## bixbyite scandium(III) oxide, defect pair of magnesium substituting for scandium and an oxygen-site vacancy, charge -1, on the Sc site with 6 O at 2.12 Å, atom: Sc with 5 O at 2.07 to 2.17 Å, 2.1 Å from the defect
HSE06 ΔSCF on r2SCAN geometries results
remark: such values missed their lab check, which had only other elements
Sc 2p BE shift referenced to the same crystallographic site in the pristine host: -1.98 eV
Sc 2p XPS chemical shift vs. the mean of all scandium sites in the defect-free crystal: -2.01 eV